First-principles data

| compound | space group | theory | bulk modulus K [GPa] |
|---|---|---|---|
| VAu5 | Cmmm | DFT (r2SCAN) | 147 |
| IrTe2Th3 | No. 12 | r2SCAN+rVV10 | 71 |
| Mn4Fe3Al | Fmmm | DFT (r2SCAN) | 120 |
| O8Sb2Zn3 | No. 14 | r2SCAN+rVV10 | 102 |
| HfNTi2 | No. 65 | DFT (r2SCAN) | 157 |
| B4Co4GdY | No. 123 | DFT (r2SCAN) | 153 |
| CaSnZn | No. 186 | DFT (r2SCAN) | 52 |
| NbMn | Pm-3m | DFT (r2SCAN) | 233 |
| CuPt-ordered AlAs2Ga | - | r2SCAN+rVV10 | 76 |
| LiNb2O5 | No. 63 | DFT (r2SCAN) | 133 |
| MnO6Pd3 | No. 65 | r2SCAN+U | 198 |
| Ti3SnO8 | Cmmm | r2SCAN+rVV10 | 233 |